Computed values

* Ga2Se2S3 (C2/m): r2SCAN0 calculated band gap E$_{g}$ 2.53 eV
* CsBrF$_{2}$ (Pnnm), pressure: 8 GPa: r²SCAN average ε$_{∞}$ 2.907, long-wavelength index of refraction (isotropic average) 1.705